the reaction Ir(C2H4)2(acac)* → Ir(C2H4)2* + acac* on Ir(100), acac: acetylacetonate / harmonic transition-state theory on r2SCAN+rVV10//rev-vdW-DF2 (remark: the same calculation in rev-vdW-DF2 missed its lab check on barriers; a bond is so stretched that an adsorbate may be little more than its pieces; it probably has a faster way to split; DFT didn't follow the whole path) / log10 of the reverse rate constant in s⁻¹ at 300 °C, per site at unit coverages -0.5